ordered Ga0.25Al0.75P (P-43m, no. 215), Ru dopant on a Ga site, alloy with an ordered atomic arrangement
functional: r²SCAN
dNN(Ru–P) at q = -2: 2.35 angstrom
ruthenium displacement from the lattice site in the -2 charge state: 0.01 angstrom